DFT results

We ran r²SCAN on Ca2 Lu1 Se3 (P-3m1) and found that its density of states at the Fermi energy is 0.22 per eV per atom.
When B2 C3 Ni2 Th3 (I4/mmm) is calculated with r²SCAN, the density of states at the Fermi energy is 0.44 per eV per atom.
When Cl4 Cs2 I2 U1 (I4/mmm) is calculated with r²SCAN+U, the average atomic basin volume of cesium from Bader analysis is 42.0 Å^3, the average atomic basin volume of uranium from Bader analysis is 19.6 Å^3, the average atomic basin volume of iodine from Bader analysis is 53.1 Å^3 and the average atomic basin volume of chlorine from Bader analysis is 36.9 Å^3.
We ran r²SCAN+U on Ni1 O8 V3 (P1) and found that its bulk/shear modulus ratio is 2.40, its vl is 7.50 km/s, its shear wave velocity is 3.88 km/s, its average speed of sound is 4.35 km/s, its Debye temperature θD is 575 K and its minimum lattice thermal conductivity is 1.7 W/m-K.